phonons alone in PBEsol, at 300 K run on Sn4Co4Pa3Th (I-42m, tetragonal) finished: 300 K mean free path of conduction electrons = 1.7 nm